Calculated properties

compound	symmetry	system	method	remark	isotropic ⁹¹Zr hyperfine coupling a [MHz]
monoclinic zirconium oxide	-	point defect Mo_{Zr}, charge -1, spin 3/2, about C1 symmetry, nucleus: Zr with 7 O at 2.06 to 2.27 Å, 3.18 Å from the atom with the most spin	r2SCAN on HSE06 geometries	hardly checked against measurements for such a metal; the isotropic part is numerically unsure by about 3 MHz; the isotropic part lacks core polarization; in a test radical the isotropic part was over 25% off the all-electron value	-3.77
HfZrO4	Pc	Al on Hf's site next to W on Hf's site, polar orthorhombic phase, Hf and Zr in alternate (001) planes, charge 0, spin 1/2, about C1 symmetry, nucleus: Zr with 7 O at 2.06 to 2.27 Å, 3.39 Å from the atom with the most spin	HSE06	hardly checked against measurements for such a metal; the isotropic part is numerically unsure by about 3 MHz; the isotropic part lacks core polarization	-8.12
ZrSiO4 (zirconium orthosilicate)	#141	(N_{O}–La_{Zr}) defect complex, charge +1, spin 1/2, about C1 symmetry, nucleus: Zr with 7 O at 2.04 to 2.50 Å and 1 N at 2.26 Å, 2.26 Å from the atom with the most spin	r2SCAN on HSE06 geometries	a lower, rearranged state exists; the isotropic part is numerically unsure by about 3 MHz; the isotropic part lacks core polarization; in a test radical the isotropic part was over 25% off the all-electron value	8.28